We ran DFT-HSE06 on an O vacancy with 2 added H atoms near the amorphous Al2O3/bixbyite In2O3(001) interface (in bixbyite In2O3, 7.3 Å from interface 1) (remark: one site in one model; the passivant doesn't stay bonded at the defect; an unsure charge correction; not checked against measurements) and found that its binding energy (positive if bound) relative to 2 separate atoms of interstitial H 7.3 Å into the bixbyite In2O3 (Fermi level at the VBM of bixbyite In2O3) is -0.56 eV and its binding energy (positive if bound) relative to 2 separate atoms of interstitial H 7.3 Å into the bixbyite In2O3 (Fermi level at mid-gap of bixbyite In2O3) is -0.56 eV.